[r2SCAN+rVV10] orthorhombic OsRu2Ti3P3 in Amm2, no. 38: incompressibility = 248 GPa
[r2SCAN, for the best-conducting or the mean polarisation] triclinic Rb5Ge2H4 in P-1, no. 2: lowest plasmon energy (best-conducting or mean polarization) = 1.82 eV
[r2SCANh] orthorhombic ordered ZnTe0.75S0.25 in Pmn2_1, no. 31: computed band-gap energy = 2.42 eV
[r2SCAN+U] Pt2TiO6 in Pnnm: κL along a at room temperature (BTE, r2SCAN+U) = 14.06 W/mK, lattice contribution to the thermal conductivity along b at room temperature (Peierls–Boltzmann equation, r2SCAN with a Hubbard U correction) = 17.38 W/mK, lattice thermal conductivity along the c axis at room temperature (BTE, r2SCAN+U) = 41.39 W/mK, largest principal value of the r2SCAN+U BTE lattice thermal conductivity tensor at room temperature = 41.39 W/mK, phonon mean free path at 50% cumulative lattice thermal conductivity at room temperature (BTE, r2SCAN+U) = 71.0 nm, directionally averaged isotopically pure lattice thermal conductivity κ_lat at room temperature from the Boltzmann transport equation with r²SCAN+U = 24.45 W/mK
[r2SCAN] (001) tetragonal RhFe3 surface in I4/mmm, no. 139: specific surface energy = 2.39 J/m²
[r2SCAN] tetragonal Os4ZrHf2Sc in I4/mmm, no. 139: E_f = -0.68 eV atom⁻¹
[derived from AMSET without the carriers' screening of phonons (r2SCAN's bands fitted to HSE06's, with spin-orbit coupling), and from the phonons' Boltzmann equation (r2SCAN+rVV10)] orthorhombic zinc monoarsenide (ZnAs) in Pbca, no. 61, temperature: 300: maximum p-type thermoelectric figure of merit at 900 K (κL scaled from 300 K) = 1.26
[r2SCAN+rVV10] Ca2Cu2OI5 in C2/m: E_f = -1.19 eV atom⁻¹